[HSE06] NiCuAl (Cmcm): density of states within about 0.2 eV of the Fermi energy = 0.214 states/eV per atom
[r²SCAN] Zn3Ba2S5 (No. 65): density of states within about 0.2 eV of the Fermi energy = 0.100 states/eV per atom